DFT results

HSE06-D3(BJ)//r2SCAN+rVV10 predicts that the reaction In-O-H* + ZrCl4 → In-O-ZrCl3* + HCl (next cycle's ligand exchange; following O-H* + InMe3 → O-InMe2* + CH4 and then O-InMe2* + H2O → O-InMe(OH)* + CH4 and then O-InMe(OH)* + H2O → O-In(OH)2* + CH4; the grafted In is bonded to one O and one OH of the surface) on (101) surface of α-cristobalite SiO₂ with 4.9 Q³ silanols per nm² (slab area 1.63 nm² per cell) (remark: the starting surface has a lower form) has an energy of the slab's lowest unoccupied state relative to the vacuum level after reaction and removal of any gas-phase product of -3.27 eV.